PBEsol ΔSCF on r2SCAN+rVV10 geometries run on bare monoclinic ZrO2(-111), surface Zr atom (bonded to 6 O, and to O of the adsorbate; 0.8 Å below the adsorbate-free surface's top heavy atom; one of 2 alike) beside intact adsorbed HCOOH, coverage 0.75 per nm² (remark: its lab check passed, but had no case like this; its calibration, in a metal, may not carry over; at best metastable, as a reacted form is lower; less sure for a transition metal in a compound) finished: BE(Zr 3d5/2) relative to E_vac of the surface prior to adsorption (single-line experimental calibration) = 186.35 eV